{"compound": "Ba4SeS3", "space_group": "Pm-3m", "method": "DFT-PBE", "formation energy [eV per atom]": -2.10}
{"compound": "Mg3NiF8", "space_group": "P2/m, no. 10", "method": "MS2", "remark": "doubtful: it includes the strain energy of another functional's geometry", "formation energy [eV per atom]": -3.08}
{"compound": "Ge3Si2", "space_group": "Cm, no. 8", "method": "DFT-PBE", "remark": "doubtful: it includes the strain energy of another functional's geometry", "formation energy [eV per atom]": 0.03}
{"compound": "Fe2Co2PtNi7", "space_group": "Pmm2, no. 25", "method": "DFT (r2SCAN)", "remark": "doubtful: it includes the strain energy of another functional's geometry", "formation energy [eV per atom]": -0.09}
{"compound": "CoNi2", "space_group": "P-3m1, no. 164", "method": "PET-OMat-S (machine-learned potential)", "formation energy [eV per atom]": 0.00}
{"compound": "InSc2N3", "space_group": "Immm", "method": "SevenNet-0 (machine-learned potential)", "formation energy [eV per atom]": -1.23}
{"compound": "InGa2AlAs4", "space_group": "Cm, no. 8", "method": "DFT-PBEsol", "remark": "doubtful: it includes the strain energy of another functional's geometry", "formation energy [eV per atom]": -0.29}
{"compound": "Cs2InAlCl6", "space_group": "Fm-3m, no. 225", "method": "SevenNet-0+D3(BJ) (machine-learned potential)", "formation energy [eV per atom]": -1.80}
{"compound": "Cd2HgZnS4", "space_group": "Amm2, no. 38", "method": "DFT-PBEsol", "formation energy [eV per atom]": -0.53}
{"compound": "In2SeS", "space_group": "R3m, no. 160", "method": "PBEsol+D3(BJ)", "remark": "doubtful: it includes the strain energy of another functional's geometry", "formation energy [eV per atom]": -0.50}
{"compound": "In6As2Sb3P", "space_group": "Cm, no. 8", "method": "PET-OMat-S (machine-learned potential)", "formation energy [eV per atom]": 0.01}
{"compound": "MgCdHgTe3", "space_group": "C222", "method": "DFT-PBEsol", "formation energy [eV per atom]": -0.44}
{"compound": "Ge2SSe", "space_group": "P21/m", "method": "DFT-PBE", "remark": "doubtful: it includes the strain energy of another functional's geometry", "formation energy [eV per atom]": -0.24}
{"compound": "V2NbWO8", "space_group": "Imm2, no. 44", "method": "DFT-PBEsol", "formation energy [eV per atom]": -2.39}
{"compound": "La2Pd3PtGa3Al3", "space_group": "P3m1, no. 156", "method": "PET-MAD-S 1.6 (machine-learned potential)", "formation energy [eV per atom]": -0.90}
{"compound": "Y2Sc2InN5", "space_group": "R-3m, no. 166", "method": "DFT (r2SCAN)", "formation energy [eV per atom]": -1.65}
{"compound": "monoclinic rubidium tantalate", "space_group": "C2/m, no. 12", "method": "SevenNet-l3i5 (machine-learned potential)", "formation energy [eV per atom]": -2.63}
{"compound": "BaPbZrSnO6", "space_group": "F-43m, no. 216", "method": "SevenNet-l3i5 (machine-learned potential)", "formation energy [eV per atom]": -2.31}
{"compound": "wurtzite aluminum phosphide", "method": "DFT-PBEsol", "formation energy [eV per atom]": -0.57, "experiment": "AlP (F-43m): formation enthalpy -39.3 kcal/mol (298 K)"}
{"compound": "Ti3W3Al2C4", "space_group": "P-3m1", "method": "DFT (LDA)", "remark": "doubtful: it includes the strain energy of another functional's geometry", "formation energy [eV per atom]": -0.40}
{"compound": "Mo2CrWB16", "space_group": "P-1, no. 2", "method": "DFT (r2SCAN)", "remark": "doubtful: it includes the strain energy of another functional's geometry", "formation energy [eV per atom]": -0.16}
{"compound": "CdSnSeTe", "space_group": "R3m, no. 160", "method": "DFT (LDA)", "remark": "doubtful: it includes the strain energy of another functional's geometry", "formation energy [eV per atom]": -0.35}
{"compound": "Li4PH", "space_group": "I41/a", "method": "DFT-PBEsol", "formation energy [eV per atom]": -0.53}
{"compound": "TiNiSi2", "space_group": "P4/mmm, no. 123", "method": "MACE-MPA-0 (machine-learned potential)", "formation energy [eV per atom]": -0.54}